Simulation summary

Task: estimate the r2SCAN+rVV10 result for an O vacancy near the interface of amorphous SiO2 on amorphous InGaZnO4 (0.8 Å into the amorphous InGaZnO4 from interface 1, total charge 0, reaction: among the atoms of the O vacancy + H2, a step that breaks Ga-H, In-O, In-O, In-Si and O-H and forms Ga-H, In-O, In-O and Si-H) (remark: one path at one site in one model; not checked against measurements).
Answer: reaction energy (final less initial state) -0.26 eV